Computed values

trigonal Ba3Au2Zn2As4 (#164), -1.5% uniaxial strain along [1-100]
functional: r²SCAN
mean lateral strain ε_lat: 0.426 %

trigonal In2Ga2PSb3 (#156), -1.6% uniaxial strain along [0001]
functional: r²SCAN
mean lateral strain ε_lat: 0.355 %

ZrSn2S4Se2 (P3m1), +1.5% uniaxial strain along [11-20]
functional: r2SCAN+D3(BJ)
mean lateral strain ε_lat: -0.379 %

Ca3As2P (P-62m), +1.5% uniaxial strain along [0001]
functional: r²SCAN
mean lateral strain ε_lat: -0.266 %

tetragonal CdSiP2 (#122), +3.6% uniaxial strain along [110]
functional: r²SCAN
mean lateral strain ε_lat: -1.123 %

rhombohedral AgAlS2 (#166), -2.4% uniaxial strain along [1-100]
functional: HSE
mean lateral strain ε_lat: 0.530 %

HgBe3S3Se (R3m), +2% uniaxial strain along [11-20]
functional: r²SCAN
mean lateral strain ε_lat: -0.478 %

tetragonal PdNi2Al (#123), -1% uniaxial strain along [001]
functional: r²SCAN
mean lateral strain ε_lat: 0.377 %

rhombohedral YWN3 (#161), -1% uniaxial strain along [11-20]
functional: r²SCAN
mean lateral strain ε_lat: 0.453 %

In7P2As3Sb2 (R3m), -2.25% uniaxial strain along [1-100]
functional: r²SCAN
mean lateral strain ε_lat: 0.660 %

chalcopyrite-type ZnSnP2, +3% uniaxial strain along [110]
functional: r²SCAN
mean lateral strain ε_lat: -0.718 %

trigonal Si3C (#164), +1% uniaxial strain along [11-20]
functional: r²SCAN
mean lateral strain ε_lat: -0.192 %

hexagonal Mg2LaHgP3 (#194), +2.4% uniaxial strain along [11-20]
functional: GGA-PBEsol
mean lateral strain ε_lat: -0.674 %

CuPS3 (P42/mnm), +2.4% uniaxial strain along [001]
functional: r²SCAN
mean lateral strain ε_lat: -1.270 %

tetragonal TaVWRu (#99), -4.5% uniaxial strain along [110]
functional: r²SCAN
mean lateral strain ε_lat: 1.647 %

beta-cristobalite SiO2 (#122), +2% uniaxial strain along [110]
functional: r²SCAN
mean lateral strain ε_lat: 0.049 %

rhombohedral In3Ga2AsSb4 (#160), -1.5% uniaxial strain along [0001]
functional: r²SCAN
mean lateral strain ε_lat: 0.340 %

tetragonal GeSi3C4 (#115), -3% uniaxial strain along [001]
functional: r²SCAN
mean lateral strain ε_lat: 0.797 %

orthorhombic BaCu3O4 (#65), +4.5% uniaxial strain along [001]
functional: r²SCAN
mean lateral strain ε_lat: -0.348 %

1T-ZrTe2 (#164), +1.5% uniaxial strain along [1-100]
functional: r2SCAN+D3(BJ)
mean lateral strain ε_lat: -0.324 %

rhombohedral Sc2Co3Ga (#166), +1% uniaxial strain along [1-100]
functional: r²SCAN
mean lateral strain ε_lat: -0.284 %

AlB2-type ScB2 (P6/mmm), +3% uniaxial strain along [0001]
functional: GGA-PBEsol
mean lateral strain ε_lat: -0.366 %

r-BN (#160), +2% uniaxial strain along [11-20]
functional: r2SCAN+rVV10
mean lateral strain ε_lat: -0.208 %

hexagonal WSi2, +1% uniaxial strain along [1-100]
functional: r²SCAN
mean lateral strain ε_lat: -0.193 %